Relaxed structures from a DFT study of MgAl2O4 (Fd-3m); in tension along [110]

They can include metastable forms, forms that only their symmetry keeps from distorting, and reference structures, such as a clean host or a free molecule. Many lattices were held, and may come from another functional.

The crystal (MgAl2O4), relaxed in r2SCAN with its tensile strain held at 1% and its other strains free:
{"group": "Imma", "cell": {"a": 5.716, "b": 5.768, "c": 8.028}, "sites": [["Al", "4b", 0, 0, 0.5], ["Al", "4c", 0.25, 0.25, 0.25], ["Mg", "4e", 0, 0.25, 0.8738], ["O", "8h", 0, 0.0284, 0.2629], ["O", "8i", 0.2222, 0.25, 0.4875]]}

The crystal (MgAl2O4), relaxed in r2SCAN with its tensile strain held at 2.5% and its other strains free:
{"group": "Imma", "cell": {"a": 5.723, "b": 5.854, "c": 7.952}, "sites": [["Al", "4b", 0, 0, 0.5], ["Al", "4c", 0.25, 0.25, 0.25], ["Mg", "4e", 0, 0.25, 0.872], ["O", "8h", 0, 0.0304, 0.2617], ["O", "8i", 0.2211, 0.25, 0.4892]]}

The crystal (MgAl2O4), relaxed in r2SCAN with its tensile strain held at 5% and its other strains free:
{"group": "Imma", "cell": {"a": 5.737, "b": 5.997, "c": 7.819}, "sites": [["Al", "4b", 0, 0, 0.5], ["Al", "4c", 0.25, 0.25, 0.25], ["Mg", "4e", 0, 0.25, 0.869], ["O", "8h", 0, 0.0336, 0.2599], ["O", "8i", 0.2194, 0.25, 0.4922]]}

The crystal (MgAl2O4), relaxed in r2SCAN with its tensile strain held at 7.5% and its other strains free:
{"group": "Imma", "cell": {"a": 5.751, "b": 6.14, "c": 7.675}, "sites": [["Al", "4b", 0, 0, 0.5], ["Al", "4c", 0.25, 0.25, 0.25], ["Mg", "4e", 0, 0.25, 0.8648], ["O", "8h", 0, 0.0372, 0.2578], ["O", "8i", 0.2178, 0.25, 0.496]]}

The crystal (MgAl2O4), relaxed in r2SCAN with its tensile strain held at 10% and its other strains free:
{"group": "Imma", "cell": {"a": 5.766, "b": 6.282, "c": 7.516}, "sites": [["Al", "4b", 0, 0, 0.5], ["Al", "4c", 0.25, 0.25, 0.25], ["Mg", "4e", 0, 0.25, 0.8595], ["O", "8h", 0, 0.0411, 0.2556], ["O", "8i", 0.2162, 0.25, 0.5007]]}

The crystal (MgAl2O4), relaxed in r2SCAN with its tensile strain held at 12.5% and its other strains free:
{"group": "Imma", "cell": {"a": 5.778, "b": 6.425, "c": 7.337}, "sites": [["Al", "4b", 0, 0, 0.5], ["Al", "4c", 0.25, 0.25, 0.25], ["Mg", "4e", 0, 0.25, 0.852], ["O", "8h", 0, 0.0455, 0.253], ["O", "8i", 0.2146, 0.25, 0.5069]]}

The crystal (MgAl2O4), relaxed in r2SCAN with its tensile strain held at 15% and its other strains free:
{"group": "Imma", "cell": {"a": 5.78, "b": 6.568, "c": 7.141}, "sites": [["Al", "4b", 0, 0, 0.5], ["Al", "4c", 0.25, 0.25, 0.25], ["Mg", "4e", 0, 0.25, 0.8408], ["O", "8h", 0, 0.0502, 0.25], ["O", "8i", 0.213, 0.25, 0.5148]]}

The crystal (MgAl2O4), relaxed in r2SCAN with its tensile strain held at 17.5% and its other strains free:
{"group": "Imma", "cell": {"a": 5.774, "b": 6.711, "c": 6.987}, "sites": [["Al", "4b", 0, 0, 0.5], ["Al", "4c", 0.25, 0.25, 0.25], ["Mg", "4e", 0, 0.25, 0.8303], ["O", "8h", 0, 0.0543, 0.248], ["O", "8i", 0.212, 0.25, 0.5213]]}

The crystal (MgAl2O4), relaxed in r2SCAN with its tensile strain held at 20% and its other strains free:
{"group": "Imma", "cell": {"a": 5.762, "b": 6.854, "c": 6.893}, "sites": [["Al", "4b", 0, 0, 0.5], ["Al", "4c", 0.25, 0.25, 0.25], ["Mg", "4e", 0, 0.25, 0.8232], ["O", "8h", 0, 0.0571, 0.2471], ["O", "8i", 0.2119, 0.25, 0.5253]]}

The crystal (MgAl2O4), relaxed in r2SCAN with its tensile strain held at 22.5% and its other strains free:
{"group": "Imma", "cell": {"a": 5.755, "b": 6.996, "c": 6.804}, "sites": [["Al", "4b", 0, 0, 0.5], ["Al", "4c", 0.25, 0.25, 0.25], ["Mg", "4e", 0, 0.25, 0.8177], ["O", "8h", 0, 0.0602, 0.2464], ["O", "8i", 0.2117, 0.25, 0.5291]]}

The crystal (MgAl2O4), relaxed in r2SCAN with its tensile strain held at 25% and its other strains free:
{"group": "Imma", "cell": {"a": 5.745, "b": 7.139, "c": 6.744}, "sites": [["Al", "4b", 0, 0, 0.5], ["Al", "4c", 0.25, 0.25, 0.25], ["Mg", "4e", 0, 0.25, 0.8141], ["O", "8h", 0, 0.0627, 0.2461], ["O", "8i", 0.212, 0.25, 0.5314]]}

The crystal (MgAl2O4), relaxed in r2SCAN with its tensile strain held at 27.5% and its other strains free:
{"group": "Imma", "cell": {"a": 5.739, "b": 7.282, "c": 6.698}, "sites": [["Al", "4b", 0, 0, 0.5], ["Al", "4c", 0.25, 0.25, 0.25], ["Mg", "4e", 0, 0.25, 0.8116], ["O", "8h", 0, 0.0651, 0.2462], ["O", "8i", 0.2126, 0.25, 0.5329]]}

The crystal (MgAl2O4), relaxed in r2SCAN with its tensile strain held at 30% and its other strains free:
{"group": "Imma", "cell": {"a": 5.732, "b": 7.425, "c": 6.648}, "sites": [["Al", "4b", 0, 0, 0.5], ["Al", "4c", 0.25, 0.25, 0.25], ["Mg", "4e", 0, 0.25, 0.8083], ["O", "8h", 0, 0.0676, 0.2465], ["O", "8i", 0.2134, 0.25, 0.5346]]}

The crystal (MgAl2O4), relaxed in r2SCAN with its tensile strain held at 37.5% and its other strains free:
{"group": "Imma", "cell": {"a": 5.722, "b": 7.853, "c": 6.529}, "sites": [["Al", "4b", 0, 0, 0.5], ["Al", "4c", 0.25, 0.25, 0.25], ["Mg", "4e", 0, 0.25, 0.8012], ["O", "8h", 0, 0.075, 0.248], ["O", "8i", 0.2161, 0.25, 0.5382]]}

The crystal (MgAl2O4), relaxed in r2SCAN with its tensile strain held at 40% and its other strains free:
{"group": "Imma", "cell": {"a": 5.721, "b": 7.996, "c": 6.5}, "sites": [["Al", "4b", 0, 0, 0.5], ["Al", "4c", 0.25, 0.25, 0.25], ["Mg", "4e", 0, 0.25, 0.7996], ["O", "8h", 0, 0.0771, 0.2489], ["O", "8i", 0.2173, 0.25, 0.5386]]}

The crystal (MgAl2O4), relaxed in r2SCAN with its tensile strain held at 32.5% and its other strains free:
{"group": "Imma", "cell": {"a": 5.729, "b": 7.568, "c": 6.607}, "sites": [["Al", "4b", 0, 0, 0.5], ["Al", "4c", 0.25, 0.25, 0.25], ["Mg", "4e", 0, 0.25, 0.8061], ["O", "8h", 0, 0.0701, 0.2468], ["O", "8i", 0.2141, 0.25, 0.5359]]}

The crystal (MgAl2O4), relaxed in r2SCAN with its tensile strain held at 35% and its other strains free:
{"group": "Imma", "cell": {"a": 5.726, "b": 7.71, "c": 6.569}, "sites": [["Al", "4b", 0, 0, 0.5], ["Al", "4c", 0.25, 0.25, 0.25], ["Mg", "4e", 0, 0.25, 0.8039], ["O", "8h", 0, 0.0726, 0.2474], ["O", "8i", 0.2151, 0.25, 0.537]]}

The crystal (MgAl2O4), relaxed in PBEsol with its tensile strain held at 1% and its other strains free:
{"group": "Imma", "cell": {"a": 5.737, "b": 5.789, "c": 8.056}, "sites": [["Al", "4b", 0, 0, 0.5], ["Al", "4c", 0.25, 0.25, 0.25], ["Mg", "4e", 0, 0.25, 0.8739], ["O", "8h", 0, 0.0284, 0.2627], ["O", "8i", 0.2222, 0.25, 0.4876]]}

The crystal (MgAl2O4), relaxed in PBEsol with its tensile strain held at 2.5% and its other strains free:
{"group": "Imma", "cell": {"a": 5.744, "b": 5.875, "c": 7.978}, "sites": [["Al", "4b", 0, 0, 0.5], ["Al", "4c", 0.25, 0.25, 0.25], ["Mg", "4e", 0, 0.25, 0.8721], ["O", "8h", 0, 0.0304, 0.2615], ["O", "8i", 0.2211, 0.25, 0.4893]]}

The crystal (MgAl2O4), relaxed in PBEsol with its tensile strain held at 5% and its other strains free:
{"group": "Imma", "cell": {"a": 5.759, "b": 6.019, "c": 7.841}, "sites": [["Al", "4b", 0, 0, 0.5], ["Al", "4c", 0.25, 0.25, 0.25], ["Mg", "4e", 0, 0.25, 0.8689], ["O", "8h", 0, 0.0337, 0.2595], ["O", "8i", 0.2192, 0.25, 0.4925]]}

The crystal (MgAl2O4), relaxed in PBEsol with its tensile strain held at 7.5% and its other strains free:
{"group": "Imma", "cell": {"a": 5.773, "b": 6.162, "c": 7.693}, "sites": [["Al", "4b", 0, 0, 0.5], ["Al", "4c", 0.25, 0.25, 0.25], ["Mg", "4e", 0, 0.25, 0.8649], ["O", "8h", 0, 0.0372, 0.2573], ["O", "8i", 0.2175, 0.25, 0.4962]]}

The crystal (MgAl2O4), relaxed in PBEsol with its tensile strain held at 10% and its other strains free:
{"group": "Imma", "cell": {"a": 5.787, "b": 6.305, "c": 7.531}, "sites": [["Al", "4b", 0, 0, 0.5], ["Al", "4c", 0.25, 0.25, 0.25], ["Mg", "4e", 0, 0.25, 0.8596], ["O", "8h", 0, 0.0411, 0.2549], ["O", "8i", 0.2157, 0.25, 0.5011]]}

The crystal (MgAl2O4), relaxed in PBEsol with its tensile strain held at 12.5% and its other strains free:
{"group": "Imma", "cell": {"a": 5.803, "b": 6.449, "c": 7.339}, "sites": [["Al", "4b", 0, 0, 0.5], ["Al", "4c", 0.25, 0.25, 0.25], ["Mg", "4e", 0, 0.25, 0.8517], ["O", "8h", 0, 0.0459, 0.2519], ["O", "8i", 0.2138, 0.25, 0.5079]]}

The crystal (MgAl2O4), relaxed in PBEsol with its tensile strain held at 15% and its other strains free:
{"group": "Imma", "cell": {"a": 5.803, "b": 6.592, "c": 7.152}, "sites": [["Al", "4b", 0, 0, 0.5], ["Al", "4c", 0.25, 0.25, 0.25], ["Mg", "4e", 0, 0.25, 0.8411], ["O", "8h", 0, 0.0503, 0.249], ["O", "8i", 0.2123, 0.25, 0.5153]]}

The crystal (MgAl2O4), relaxed in PBEsol with its tensile strain held at 17.5% and its other strains free:
{"group": "Imma", "cell": {"a": 5.796, "b": 6.735, "c": 6.997}, "sites": [["Al", "4b", 0, 0, 0.5], ["Al", "4c", 0.25, 0.25, 0.25], ["Mg", "4e", 0, 0.25, 0.8306], ["O", "8h", 0, 0.0542, 0.2468], ["O", "8i", 0.2114, 0.25, 0.5218]]}

The crystal (MgAl2O4), relaxed in PBEsol with its tensile strain held at 20% and its other strains free:
{"group": "Imma", "cell": {"a": 5.787, "b": 6.879, "c": 6.9}, "sites": [["Al", "4b", 0, 0, 0.5], ["Al", "4c", 0.25, 0.25, 0.25], ["Mg", "4e", 0, 0.25, 0.8242], ["O", "8h", 0, 0.0571, 0.2458], ["O", "8i", 0.2111, 0.25, 0.5257]]}

The crystal (MgAl2O4), relaxed in PBEsol with its tensile strain held at 22.5% and its other strains free:
{"group": "Imma", "cell": {"a": 5.776, "b": 7.022, "c": 6.815}, "sites": [["Al", "4b", 0, 0, 0.5], ["Al", "4c", 0.25, 0.25, 0.25], ["Mg", "4e", 0, 0.25, 0.8187], ["O", "8h", 0, 0.06, 0.2451], ["O", "8i", 0.2111, 0.25, 0.5294]]}

The crystal (MgAl2O4), relaxed in PBEsol with its tensile strain held at 25% and its other strains free:
{"group": "Imma", "cell": {"a": 5.766, "b": 7.165, "c": 6.757}, "sites": [["Al", "4b", 0, 0, 0.5], ["Al", "4c", 0.25, 0.25, 0.25], ["Mg", "4e", 0, 0.25, 0.815], ["O", "8h", 0, 0.0625, 0.2449], ["O", "8i", 0.2114, 0.25, 0.5316]]}

The crystal (MgAl2O4), relaxed in PBEsol with its tensile strain held at 27.5% and its other strains free:
{"group": "Imma", "cell": {"a": 5.76, "b": 7.309, "c": 6.709}, "sites": [["Al", "4b", 0, 0, 0.5], ["Al", "4c", 0.25, 0.25, 0.25], ["Mg", "4e", 0, 0.25, 0.8126], ["O", "8h", 0, 0.0648, 0.2449], ["O", "8i", 0.212, 0.25, 0.533]]}

The crystal (MgAl2O4), relaxed in PBEsol with its tensile strain held at 30% and its other strains free:
{"group": "Imma", "cell": {"a": 5.754, "b": 7.452, "c": 6.659}, "sites": [["Al", "4b", 0, 0, 0.5], ["Al", "4c", 0.25, 0.25, 0.25], ["Mg", "4e", 0, 0.25, 0.8094], ["O", "8h", 0, 0.0674, 0.2449], ["O", "8i", 0.2126, 0.25, 0.5347]]}

The crystal (MgAl2O4), relaxed in PBEsol with its tensile strain held at 37.5% and its other strains free:
{"group": "Imma", "cell": {"a": 5.742, "b": 7.882, "c": 6.541}, "sites": [["Al", "4b", 0, 0, 0.5], ["Al", "4c", 0.25, 0.25, 0.25], ["Mg", "4e", 0, 0.25, 0.8023], ["O", "8h", 0, 0.0747, 0.2463], ["O", "8i", 0.2152, 0.25, 0.5382]]}

The crystal (MgAl2O4), relaxed in PBEsol with its tensile strain held at 40% and its other strains free:
{"group": "Imma", "cell": {"a": 5.741, "b": 8.025, "c": 6.512}, "sites": [["Al", "4b", 0, 0, 0.5], ["Al", "4c", 0.25, 0.25, 0.25], ["Mg", "4e", 0, 0.25, 0.8006], ["O", "8h", 0, 0.0769, 0.2472], ["O", "8i", 0.2164, 0.25, 0.5387]]}

The crystal (MgAl2O4), relaxed in PBEsol with its tensile strain held at 32.5% and its other strains free:
{"group": "Imma", "cell": {"a": 5.748, "b": 7.595, "c": 6.617}, "sites": [["Al", "4b", 0, 0, 0.5], ["Al", "4c", 0.25, 0.25, 0.25], ["Mg", "4e", 0, 0.25, 0.8072], ["O", "8h", 0, 0.0698, 0.2453], ["O", "8i", 0.2133, 0.25, 0.5361]]}

The crystal (MgAl2O4), relaxed in PBEsol with its tensile strain held at 35% and its other strains free:
{"group": "Imma", "cell": {"a": 5.745, "b": 7.738, "c": 6.579}, "sites": [["Al", "4b", 0, 0, 0.5], ["Al", "4c", 0.25, 0.25, 0.25], ["Mg", "4e", 0, 0.25, 0.805], ["O", "8h", 0, 0.0723, 0.2458], ["O", "8i", 0.2143, 0.25, 0.5371]]}

The crystal (MgAl2O4), relaxed in PBEsol with its tensile strain held at 42.5% and its other strains free:
{"group": "Imma", "cell": {"a": 5.742, "b": 8.168, "c": 6.48}, "sites": [["Al", "4b", 0, 0, 0.5], ["Al", "4c", 0.25, 0.25, 0.25], ["Mg", "4e", 0, 0.25, 0.7992], ["O", "8h", 0, 0.0788, 0.2481], ["O", "8i", 0.2176, 0.25, 0.539]]}

The crystal (MgAl2O4), relaxed in RPBE with its tensile strain held at 1% and its other strains free:
{"group": "Imma", "cell": {"a": 5.822, "b": 5.875, "c": 8.176}, "sites": [["Al", "4b", 0, 0, 0.5], ["Al", "4c", 0.25, 0.25, 0.25], ["Mg", "4e", 0, 0.25, 0.874], ["O", "8h", 0, 0.0284, 0.2629], ["O", "8i", 0.2221, 0.25, 0.4874]]}

The crystal (MgAl2O4), relaxed in RPBE with its tensile strain held at 2.5% and its other strains free:
{"group": "Imma", "cell": {"a": 5.832, "b": 5.962, "c": 8.099}, "sites": [["Al", "4b", 0, 0, 0.5], ["Al", "4c", 0.25, 0.25, 0.25], ["Mg", "4e", 0, 0.25, 0.8724], ["O", "8h", 0, 0.0302, 0.262], ["O", "8i", 0.2212, 0.25, 0.4889]]}

The crystal (MgAl2O4), relaxed in RPBE with its tensile strain held at 5% and its other strains free:
{"group": "Imma", "cell": {"a": 5.847, "b": 6.108, "c": 7.964}, "sites": [["Al", "4b", 0, 0, 0.5], ["Al", "4c", 0.25, 0.25, 0.25], ["Mg", "4e", 0, 0.25, 0.8694], ["O", "8h", 0, 0.0332, 0.2604], ["O", "8i", 0.2198, 0.25, 0.4917]]}

The crystal (MgAl2O4), relaxed in RPBE with its tensile strain held at 7.5% and its other strains free:
{"group": "Imma", "cell": {"a": 5.865, "b": 6.253, "c": 7.826}, "sites": [["Al", "4b", 0, 0, 0.5], ["Al", "4c", 0.25, 0.25, 0.25], ["Mg", "4e", 0, 0.25, 0.8662], ["O", "8h", 0, 0.0362, 0.2587], ["O", "8i", 0.2184, 0.25, 0.4948]]}

The crystal (MgAl2O4), relaxed in RPBE with its tensile strain held at 10% and its other strains free:
{"group": "Imma", "cell": {"a": 5.882, "b": 6.399, "c": 7.681}, "sites": [["Al", "4b", 0, 0, 0.5], ["Al", "4c", 0.25, 0.25, 0.25], ["Mg", "4e", 0, 0.25, 0.8621], ["O", "8h", 0, 0.0396, 0.2569], ["O", "8i", 0.2172, 0.25, 0.4987]]}

The crystal (MgAl2O4), relaxed in RPBE with its tensile strain held at 12.5% and its other strains free:
{"group": "Imma", "cell": {"a": 5.895, "b": 6.544, "c": 7.507}, "sites": [["Al", "4b", 0, 0, 0.5], ["Al", "4c", 0.25, 0.25, 0.25], ["Mg", "4e", 0, 0.25, 0.855], ["O", "8h", 0, 0.0441, 0.2546], ["O", "8i", 0.2157, 0.25, 0.5047]]}

The crystal (MgAl2O4), relaxed in RPBE with its tensile strain held at 15% and its other strains free:
{"group": "Imma", "cell": {"a": 5.902, "b": 6.689, "c": 7.327}, "sites": [["Al", "4b", 0, 0, 0.5], ["Al", "4c", 0.25, 0.25, 0.25], ["Mg", "4e", 0, 0.25, 0.8462], ["O", "8h", 0, 0.0487, 0.2522], ["O", "8i", 0.2144, 0.25, 0.5115]]}

The crystal (MgAl2O4), relaxed in RPBE with its tensile strain held at 17.5% and its other strains free:
{"group": "Imma", "cell": {"a": 5.899, "b": 6.835, "c": 7.166}, "sites": [["Al", "4b", 0, 0, 0.5], ["Al", "4c", 0.25, 0.25, 0.25], ["Mg", "4e", 0, 0.25, 0.8358], ["O", "8h", 0, 0.053, 0.2502], ["O", "8i", 0.2134, 0.25, 0.5182]]}

The crystal (MgAl2O4), relaxed in RPBE with its tensile strain held at 20% and its other strains free:
{"group": "Imma", "cell": {"a": 5.891, "b": 6.98, "c": 7.04}, "sites": [["Al", "4b", 0, 0, 0.5], ["Al", "4c", 0.25, 0.25, 0.25], ["Mg", "4e", 0, 0.25, 0.8268], ["O", "8h", 0, 0.0567, 0.2488], ["O", "8i", 0.213, 0.25, 0.5237]]}

The crystal (MgAl2O4), relaxed in RPBE with its tensile strain held at 22.5% and its other strains free:
{"group": "Imma", "cell": {"a": 5.882, "b": 7.126, "c": 6.949}, "sites": [["Al", "4b", 0, 0, 0.5], ["Al", "4c", 0.25, 0.25, 0.25], ["Mg", "4e", 0, 0.25, 0.821], ["O", "8h", 0, 0.0598, 0.2482], ["O", "8i", 0.213, 0.25, 0.5276]]}

The crystal (MgAl2O4), relaxed in RPBE with its tensile strain held at 25% and its other strains free:
{"group": "Imma", "cell": {"a": 5.872, "b": 7.271, "c": 6.88}, "sites": [["Al", "4b", 0, 0, 0.5], ["Al", "4c", 0.25, 0.25, 0.25], ["Mg", "4e", 0, 0.25, 0.8163], ["O", "8h", 0, 0.0627, 0.248], ["O", "8i", 0.2134, 0.25, 0.5306]]}

The crystal (MgAl2O4), relaxed in RPBE with its tensile strain held at 27.5% and its other strains free:
{"group": "Imma", "cell": {"a": 5.865, "b": 7.417, "c": 6.833}, "sites": [["Al", "4b", 0, 0, 0.5], ["Al", "4c", 0.25, 0.25, 0.25], ["Mg", "4e", 0, 0.25, 0.8135], ["O", "8h", 0, 0.0651, 0.2482], ["O", "8i", 0.2141, 0.25, 0.5323]]}

The crystal (MgAl2O4), relaxed in RPBE with its tensile strain held at 30% and its other strains free:
{"group": "Imma", "cell": {"a": 5.862, "b": 7.562, "c": 6.777}, "sites": [["Al", "4b", 0, 0, 0.5], ["Al", "4c", 0.25, 0.25, 0.25], ["Mg", "4e", 0, 0.25, 0.8101], ["O", "8h", 0, 0.0678, 0.2483], ["O", "8i", 0.2147, 0.25, 0.5342]]}

The crystal (MgAl2O4), relaxed in RPBE with its tensile strain held at 35% and its other strains free:
{"group": "Imma", "cell": {"a": 5.858, "b": 7.853, "c": 6.69}, "sites": [["Al", "4b", 0, 0, 0.5], ["Al", "4c", 0.25, 0.25, 0.25], ["Mg", "4e", 0, 0.25, 0.8054], ["O", "8h", 0, 0.0722, 0.2491], ["O", "8i", 0.2166, 0.25, 0.5363]]}

The crystal (MgAl2O4), relaxed in RPBE with its tensile strain held at 37.5% and its other strains free:
{"group": "Imma", "cell": {"a": 5.857, "b": 7.998, "c": 6.649}, "sites": [["Al", "4b", 0, 0, 0.5], ["Al", "4c", 0.25, 0.25, 0.25], ["Mg", "4e", 0, 0.25, 0.8027], ["O", "8h", 0, 0.0747, 0.2496], ["O", "8i", 0.2176, 0.25, 0.5375]]}

The crystal (MgAl2O4), relaxed in RPBE with its tensile strain held at 40% and its other strains free:
{"group": "Imma", "cell": {"a": 5.856, "b": 8.144, "c": 6.613}, "sites": [["Al", "4b", 0, 0, 0.5], ["Al", "4c", 0.25, 0.25, 0.25], ["Mg", "4e", 0, 0.25, 0.8003], ["O", "8h", 0, 0.077, 0.2504], ["O", "8i", 0.2187, 0.25, 0.5384]]}

The crystal (MgAl2O4), relaxed in RPBE with its tensile strain held at 32.5% and its other strains free:
{"group": "Imma", "cell": {"a": 5.859, "b": 7.707, "c": 6.729}, "sites": [["Al", "4b", 0, 0, 0.5], ["Al", "4c", 0.25, 0.25, 0.25], ["Mg", "4e", 0, 0.25, 0.8076], ["O", "8h", 0, 0.0701, 0.2485], ["O", "8i", 0.2155, 0.25, 0.5355]]}
